Computed values

Compound & Symmetry & System & Theory & Computed bandgap [eV] \\
\hline
Cd$_{2}$SeTe & R3m, rhombohedral & +3% biaxial strain parallel to (0001) & DFT-PBEsol & 0.28 \\